DFT results

[r2SCAN+U] Mg2MnGeO6 (R3, rhombohedral): D_calc = 4.78 g/cm³, energy relative to competing phases = 72 meV/atom
[DFT (r2SCAN)] Ag4TiSiS6 (P3, trigonal): D_calc = 5.04 g/cm³, energy relative to competing phases = 101 meV/atom, energy of cohesion = 3.77 eV/atom
[r2SCAN+rVV10] InAlN2 (P1): D_calc = 5.56 g/cm³, energy relative to competing phases = 42 meV/atom, energy of cohesion = 4.87 eV/atom
[r2SCANh] AgSc31Se32S16 (P1, triclinic): D_calc = 4.07 g/cm³
[DFT (r2SCAN)] Ni4Ga4Si4H (R3m, rhombohedral), no spin: D_calc = 6.15 g/cm³, energy of cohesion = 4.09 eV/atom, DOS at the Fermi level = 0.25 per eV per atom
[r2SCAN+rVV10] CdZnTe2 (I-42d): D_calc = 5.77 g/cm³, energy relative to competing phases = 4 meV/atom, energy of cohesion = 2.53 eV/atom
[DFT (r2SCAN)] calcium platinum germanide Ca3Pt4Ge13 (Pm-3n, cubic): D_calc = 8.16 g/cm³, energy relative to competing phases = 124 meV/atom, energy of cohesion = 4.37 eV/atom, DOS at the Fermi level = 0.28 per eV per atom
[r2SCAN+rVV10] K2AgBi (Cmcm): D_calc = 4.71 g/cm³, energy relative to competing phases = -17 meV/atom, energy of cohesion = 2.29 eV/atom
[r2SCAN+rVV10] Cd2Be2TeSe3 (C2, monoclinic): D_calc = 5.42 g/cm³, energy relative to competing phases = 69 meV/atom, energy of cohesion = 3.34 eV/atom
[DFT (r2SCAN)] Mn-Co-Pb compound Mn4CoPb2 (I4/mcm, tetragonal): D_calc = 8.71 g/cm³, energy relative to competing phases = 151 meV/atom, energy of cohesion = 3.27 eV/atom, DOS at the Fermi level = 0.57 per eV per atom
[DFT (r2SCAN)] Ru2ZrGa (P4/mmm): D_calc = 9.87 g/cm³, energy relative to competing phases = 2 meV/atom, energy of cohesion = 5.88 eV/atom, DOS at the Fermi level = 0.53 per eV per atom
[DFT (r2SCAN)] niobium iron boride Nb2FeB2 (P4/mbm, tetragonal): D_calc = 7.65 g/cm³, energy relative to competing phases = 19 meV/atom, energy of cohesion = 6.64 eV/atom, DOS at the Fermi level = 0.32 per eV per atom
[DFT (r2SCAN)] thorium nitride Th13N14 (P-1, triclinic): D_calc = 11.44 g/cm³, energy relative to competing phases = 29 meV/atom, energy of cohesion = 7.07 eV/atom, DOS at the Fermi level = 0.36 per eV per atom
[r2SCAN+rVV10] MgGeS2 (R-3m, rhombohedral): D_calc = 3.55 g/cm³, energy relative to competing phases = 155 meV/atom, energy of cohesion = 3.89 eV/atom
[DFT (r2SCAN)] TlSbS2 (R-3): D_calc = 5.60 g/cm³, energy relative to competing phases = 23 meV/atom, energy of cohesion = 3.03 eV/atom; vs experimental value: TlSbS2 (weissbergite, P-1): density = 6.1 g/cm³ (X-ray)
[DFT (r2SCAN)] Sc-Rh compound ScRh5 (Cmmm, orthorhombic): D_calc = 10.69 g/cm³, energy relative to competing phases = 58 meV/atom, energy of cohesion = 5.61 eV/atom, DOS at the Fermi level = 1.11 per eV per atom